- tetragonal Ag₂Sn₂Sr [I4/mmm], (101) face: DFT (r2SCAN) γ_surf 0.72 J/m²
- tetragonal AgAlHg₂Te₄ [I4̄2m], (101) face: r2SCAN+rVV10 (remark: perhaps lowered by a distortion) γ_surf 0.33 J/m²